Q: What does r2SCAN give for tetragonal Ba2Au4Zn3Bi (P-4m2)?
A: The volume-normalized absorption cross section of a small nanosphere in water (400–700 nm) is 24 μm²/μm³ and the volume-normalized absorption cross section of a small nanosphere in water (700–1350 nm) is 4.5 μm²/μm³.

Q: What does r2SCAN give for orthorhombic Ca5MgIn6 (Immm)?
A: The volume-normalized absorption cross section of a small nanosphere in water (400–700 nm) is 22 μm²/μm³ and the volume-normalized absorption cross section of a small nanosphere in water (700–1350 nm) is 4.3 μm²/μm³.

Task: estimate the r2SCAN result for tetragonal CuAu12Zn3 (P4/mmm).
Answer: volume-normalized absorption cross section of a small nanosphere in water (400–700 nm) 26 μm²/μm³ and volume-normalized absorption cross section of a small nanosphere in water (700–1350 nm) 1.4 μm²/μm³

Q: What does r2SCAN give for Ti3TaW (C2/m)?
A: The volume-normalized absorption cross section of a small nanosphere in water (400–700 nm) is 13 μm²/μm³ and the volume-normalized absorption cross section of a small nanosphere in water (700–1350 nm) is 4.9 μm²/μm³.